Calculated properties

Ni2GaSi in P4/mmm was studied in DFT-r2SCAN, where its net magnetic moment μ equals 0.00 μB per atom.
Mg3Pt in P63cm was studied in DFT-r2SCAN, where its net magnetic moment μ equals 0.00 μB per atom.
PdBa₂Si in #160 was studied in DFT-r2SCAN, where its net magnetic moment μ equals 0.00 μB per atom.
Ba₂RbPCl₂ in #164 was studied in r2SCAN+rVV10, where its net magnetic moment μ equals 0.00 μB per atom.
Within DFT-r2SCAN, Al₃Li in #139 is found to have a net magnetic moment μ of 0.00 μB per atom.
VTe₂ in #12 was studied in r2SCAN+rVV10 (remark: the magnetic order is undecided), where its net magnetic moment μ equals 0.43 μB per atom.
In₄Cu₃AgTe₈ in #1 was studied in r2SCAN+rVV10, where its net magnetic moment μ equals 0.00 μB per atom.
Within DFT-r2SCAN, BaSr₅V₂O₁₆As₂ in #2 is found to have a net magnetic moment μ of 0.00 μB per atom.
Within r2SCAN+rVV10, Cs4Li3MgSbTe3 in C2/m is found to have a net magnetic moment μ of 0.00 μB per atom.
Within DFT-HSE06, AlIn₄As₅ in #82 is found to have a net magnetic moment μ of 0.00 μB per atom.
Cu₄BaNaKO₈ in #38 was studied in r2SCAN+U, where its net magnetic moment μ equals 0.00 μB per atom.
Within r2SCAN+rVV10, PtTe₄ in #12 is found to have a net magnetic moment μ of 0.00 μB per atom.